| crystal | space group | case | functional | remark | result |
|---|---|---|---|---|---|
| CaMg2Al2N4 | Cm | temperature: 300, grain: 20 | Boltzmann equation in PET-MAD, on a structure that the potential relaxed and DFT didn't | - | direction-averaged κL for 20 nm grains at 300 K from the phonon BTE with an MLIP 5.47 W/mK |
| BiGaTeO6 | P312 | (0001) surface | GGA-PBEsol | - | E_vac − E_VBM 5.43 eV |
| Fe7Ga | I4/mmm | - | r2SCAN+rVV10, for the best-conducting or the mean polarisation | above a zero of ε1 at 2.54 eV that is too damped to count | first plasmon energy Ep (best-conducting or mean polarisation) 16.31 eV |
| Ti9GeO20 | C2/m | - | r2SCAN meta-GGA | - | mass per unit volume 4.42 g cm⁻³; formation energy ΔEcp relative to the most competing phases 20 meV per atom; atomisation energy per atom 6.58 eV per atom |
| Ni11NbO8(BO3)4 | C2/c | - | r2SCAN+U | - | elastic shear modulus 78 GPa; Young's modulus E 206 GPa |
| InTi4N3 | P6_3/mmc | - | r2SCAN with the coupling to phonons | - | r2SCAN Sommerfeld coefficient 4.70 mJ/(mol K²) |
| Dy3BiO4Cl4 | Amm2 | - | HSE06 hybrid DFT | 4f levels left out | calculated electronic band gap 5.36 eV |
| Fe2Co2Al7 | C2/m | - | r2SCAN meta-GGA | - | mean atomic volume 13.2 Å3/atom |